Computed values

Within r2SCAN, an In atom (bonded to 6 O at 2.07 to 2.54 Å) in amorphous In-Ga-Zn oxide (In:Ga:Zn = 3:2:1) (defect-free, quenched sample 4) (remark: such values missed their lab check, which had only other elements; a learned potential made the glass) is found to have an indium-115 quadrupolar coupling C_Q of -186 MHz and an electric field gradient asymmetry parameter of 0.25.
An In atom (bonded to 5 O; 2.00 Å from the defect) at an O vacancy (charge 0; the missing O was bonded to 3 In; nearest metals In at 1.6 Å, In at 1.7 Å, In at 2.0 Å and In at 3.8 Å) in amorphous InZnO_x (In/Zn = 5/1) was studied in r2SCAN (remark: such values missed their lab check, which had only other elements; a learned potential made the glass), where its indium-115 quadrupolar coupling C_Q equals -113 MHz and its electric field gradient asymmetry parameter equals 0.70.
Within HSE06 on r2SCAN geometries, an In atom (with a share of the trapped electrons; neighbours O at 2.12, 2.20, 2.25, 2.40 and 2.59 Å; nearest metal In at 2.70 Å; 2.92 Å from the defect) at interstitial H (charge -1; as a hydroxyl; nearest metals Ga at 2.3 Å, Ga at 2.6 Å, In at 2.6 Å, In at 2.9 Å and Ga at 3.1 Å) in amorphous In-Ga oxide (In:Ga = 1:1) (remark: such values missed their lab check, which had only other elements; a learned potential made the glass; metals trap two of the electrons, and in HSE06 such forms are almost never as stable as charge +1; includes a lasting rearrangement of the glass) is found to have an indium-115 quadrupolar coupling C_Q of -321 MHz and an electric field gradient asymmetry parameter of 0.18.
Within HSE06 on r2SCAN geometries, an In atom (bonded to 6 O at 2.08 to 2.52 Å) in In-Ga-Zn oxide (amorphous, 3:1:1 metal atomic ratio) (defect-free, melt-quenched sample 8) (remark: such values missed their lab check, which had only other elements; a learned potential made the glass) is found to have an indium-115 quadrupolar coupling C_Q of 216 MHz.
An In atom (bonded to 5 O; 3.42 Å from the defect) at an O vacancy holding one H (charge +1; as H on metal; the missing O was bonded to 1 In and 3 Zn; nearest metals Zn at 1.9 Å, Zn at 1.9 Å, In at 2.4 Å, Zn at 2.8 Å and In at 3.0 Å) in amorphous InZnO_x (In/Zn = 1/2) was studied in HSE06 on r2SCAN geometries (remark: such values missed their lab check, which had only other elements; a learned potential made the glass; includes a lasting rearrangement of the glass), where its indium-115 quadrupolar coupling C_Q equals -297 MHz.
Within HSE06 on r2SCAN geometries, an In atom (bonded to 6 O at 2.13 to 2.25 Å) in am-In2O3 (defect-free, melt-quenched sample 6) (remark: such values missed their lab check, which had only other elements; a learned potential made the glass) is found to have an indium-115 quadrupolar coupling C_Q of -164 MHz.
Within LAK on r2SCAN geometries, an In atom (bonded to 5 O; 3.79 Å from the defect) at an O vacancy holding two H (charge +2; as one H on metal and a hydroxyl; the missing O was bonded to 2 In and 1 Ga; nearest metals Ga at 1.9 Å, In at 2.2 Å, In at 2.2 Å, In at 3.4 Å and In at 3.7 Å) in amorphous InGaO_x (In/Ga = 2/1) (remark: such values missed their lab check, which had only other elements; a learned potential made the glass; the sign means little, as η is near 1) is found to have an indium-115 quadrupolar coupling C_Q of 348 MHz.
An In atom (bonded to 6 O; to 5 O without the defect; 3.36 Å from the defect) at an O vacancy with one H 3.7 Å away (charge -1; as H on metal; the missing O was bonded to 1 In and 2 Zn; the metals nearest to the vacant site are Zn at 1.7 Å, In at 1.8 Å, Zn at 1.8 Å, Zn at 3.0 Å and In at 3.4 Å) in amorphous InZnO_x (In/Zn = 2/1) was studied in r2SCAN (remark: such values missed their lab check, which had only other elements; a learned potential made the glass; it may ionize in a larger cell; metals trap two of the electrons, and in HSE06 such forms are almost never as stable as charge +1), where its indium-115 quadrupolar coupling C_Q equals -170 MHz and its electric field gradient asymmetry parameter equals 0.71.
An In atom (bonded to 6 O at 2.16 to 2.34 Å) in In-Ga-Zn oxide (amorphous, 2:3:1 metal atomic ratio) (defect-free, melt-quenched sample 3) was studied in r2SCAN (remark: such values missed their lab check, which had only other elements; a learned potential made the glass), where its indium-115 quadrupolar coupling C_Q equals 99 MHz and its electric field gradient asymmetry parameter equals 0.47.
Within LAK on r2SCAN geometries, an In atom (bonded to 4 O; 3.24 Å from the defect) at an O vacancy holding two H (charge 0; as two H on metals; the missing O was bonded to 3 Ga; nearest metals Ga at 2.1 Å, Ga at 2.3 Å, Ga at 2.9 Å, Zn at 3.0 Å and Ga at 3.2 Å) in amorphous In-Ga-Zn oxide (In:Ga:Zn = 1:4:1) (remark: such values missed their lab check, which had only other elements; a learned potential made the glass; includes a lasting rearrangement of the glass) is found to have an indium-115 quadrupolar coupling C_Q of 202 MHz.
Within LAK on r2SCAN geometries, an In atom (bonded to 6 O; 3.89 Å from the defect) at an O vacancy with one H 3.2 Å away (charge -1; as H on metal; the missing O was bonded to 2 In, 1 Ga and 1 Zn; the metals nearest to the vacant site are Ga at 1.5 Å, In at 1.9 Å, In at 2.1 Å, Ga at 3.7 Å and In at 3.8 Å) in In-Ga-Zn oxide (amorphous, 4:1:1 metal atomic ratio) (remark: such values missed their lab check, which had only other elements; a learned potential made the glass; it may ionize in a larger cell; metals trap two of the electrons, and in HSE06 such forms are almost never as stable as charge +1; includes a lasting rearrangement of the glass) is found to have an indium-115 quadrupolar coupling C_Q of 193 MHz.
An In atom (bonded to 6 O; to 5 O without the defect; 2.72 Å from the defect) at interstitial H (charge -1; as a hydroxyl; nearest metals Zn at 2.5 Å, Zn at 2.6 Å, Zn at 2.6 Å, Ga at 2.7 Å and In at 2.7 Å) in In-Ga-Zn oxide (amorphous, 2:1:3 metal atomic ratio) was studied in HSE06 on r2SCAN geometries (remark: such values missed their lab check, which had only other elements; a learned potential made the glass; it may ionize in a larger cell; metals trap two of the electrons, and in HSE06 such forms are almost never as stable as charge +1), where its indium-115 quadrupolar coupling C_Q equals 294 MHz.
An In atom (bonded to 6 O; 2.80 Å from the defect) at interstitial H (charge +1; as a hydroxyl; nearest metals Ga at 2.4 Å, In at 2.6 Å, In at 2.7 Å, In at 2.8 Å and In at 3.1 Å) in amorphous InGaO_x (In/Ga = 3/1) was studied in LAK on r2SCAN geometries (remark: such values missed their lab check, which had only other elements; a learned potential made the glass), where its indium-115 quadrupolar coupling C_Q equals -239 MHz.
Within LAK on r2SCAN geometries, an In atom (bonded to 5 O; 3.39 Å from the defect) at interstitial H (charge -1; as a hydroxyl; nearest metals In at 2.4 Å, In at 2.5 Å, Zn at 2.6 Å, Zn at 2.8 Å and In at 3.0 Å) in amorphous In-Zn oxide (In:Zn = 1:3) (remark: such values missed their lab check, which had only other elements; a learned potential made the glass; it may ionize in a larger cell; metals trap two of the electrons, and in HSE06 such forms are almost never as stable as charge +1) is found to have an indium-115 quadrupolar coupling C_Q of 176 MHz.
Within LAK on r2SCAN geometries, an In atom (bonded to 5 O; 3.89 Å from the defect) at interstitial H (charge -1; as a hydroxyl; nearest metals In at 2.4 Å, In at 2.5 Å, In at 2.7 Å, In at 2.9 Å and Ga at 3.2 Å) in In-Ga-Zn oxide (amorphous, 10:1:1 metal atomic ratio) (remark: such values missed their lab check, which had only other elements; a learned potential made the glass; it may ionize in a larger cell; metals trap two of the electrons, and in HSE06 such forms are almost never as stable as charge +1; includes a lasting rearrangement of the glass) is found to have an indium-115 quadrupolar coupling C_Q of 335 MHz.
An In atom (bonded to 5 O; 3.58 Å from the defect) at interstitial H (charge -1; as a hydroxyl; nearest metals Zn at 2.6 Å, Zn at 2.7 Å, In at 2.7 Å, Ga at 3.0 Å and Zn at 3.2 Å) in In-Ga-Zn oxide (amorphous, 2:1:2 metal atomic ratio) was studied in r2SCAN (remark: such values missed their lab check, which had only other elements; a learned potential made the glass; it may ionize in a larger cell; metals trap two of the electrons, and in HSE06 such forms are almost never as stable as charge +1; includes a lasting rearrangement of the glass), where its indium-115 quadrupolar coupling C_Q equals -122 MHz and its electric field gradient asymmetry parameter equals 0.14.